With DFT (PBEsol), we obtain for BaCo2Ga5 (space group #71) a V/N of 18 Å³/atom.
With DFT (r2SCAN), we obtain for LaAg4Al3 (space group #166) an enthalpy of formation of -0.2 eV per atom.